DFT results

| formula | symmetry | system | functional | result |
|---|---|---|---|---|
| HfCuCsTeS₂ | Cmcm | - | r2SCAN+rVV10 | cell volume per atom 27 Å3/atom |
| L12-ordered AgCu₃ | - | (110) facet | r2SCAN | work function 4.5 eV |